Calculated properties

PBEsol gives SrPtIn₂ (#63) (structure optimized with r2SCAN, axes chosen so that b > c > a) a Sharvin conductance per unit area through the (111) plane of 0.419 ×10¹⁵ S/m².